DFT results

interstitial O near the interface of amorphous Al2O3 on amorphous In3GaZn2O8, 2.9 Å into the amorphous Al2O3 from interface 2, bonded to 2 Al + 1 In at charge +2, bonded to 2 Al + 1 Zn at charge -2 | HSE06 (remark: one site in one model; includes a wider rearrangement of the stack; the defect moves or rebonds away from this site; not converged with the cell's size; its depth differs with its charge; this method missed its lab check) | transition level above valence band of amorphous In3GaZn2O8 (0/-2): 1.46 eV | transition level below conduction band of amorphous In3GaZn2O8 (0/-2): 0.80 eV | transition level above valence band of amorphous Al2O3 (0/-2): 1.93 eV | transition level below conduction band of amorphous Al2O3 (0/-2): 3.50 eV
N replacing O, plus added H, near the interface of an amorphous HfO2 layer on amorphous In3GaZn2O8, at a depth of 2.6 Å in amorphous In3GaZn2O8 from interface 1 | HISS (remark: one site in one model; a metastable level in HSE06; the passivant doesn't stay bonded at the defect; includes a wider rearrangement of the stack; the same calculation in HSE06 missed its lab check) | transition level above valence band of amorphous In3GaZn2O8 (+4/+3): 1.85 eV | transition level above valence band of amorphous In3GaZn2O8 (+3/+2): 1.86 eV